According to LDA, a Ge substitutional on In in Cu2InBi2Se2O4 (space group No. 139) (1 out of 4) (remark: doubtful: it includes the strain energy of another functional's geometry) has a ΔE_sub of 0.91 eV. According to GGA-PBEsol, a Cd substitutional on Zn (next to 3 S and 1 Se) in Zn3S2Se (space group No. 186) (1 out of 24) has a ΔE_sub of 0.39 eV. According to HSE06, an As substitutional on N (site 4 of 4) in ordered Ga0.75Al0.25N (space group No. 160) (1 out of 16) (remark: doubtful: it includes the strain energy of another functional's geometry) has a ΔE_sub of 4.58 eV. According to r²SCAN, Mg substituting for W in WP2 (space group Cmc21) (1 in 12) has a ΔE_sub of 1.59 eV. According to HSE06, an Au substitutional on Pt in BaPtSi3 (space group No. 107) (1 out of 5) (remark: doubtful: it includes the strain energy of another functional's geometry) has a ΔE_sub of 1.45 eV. At the HSE06 level, a Mg substitutional on Mn in CuAu-I-type PtMn (1 out of 16) shows a ΔE_sub of -0.23 eV. At the PET-OMat-S (machine-learned potential) level, a Cr substitutional on Hg in zinc-blende HgSe (space group No. 216) (1 out of 16) shows a ΔE_sub of 0.22 eV. According to HSE06, a W substitutional on Zn in ZnTe (space group No. 216) (1 out of 16) (remark: doubtful: it includes the strain energy of another functional's geometry) has a ΔE_sub of 4.91 eV.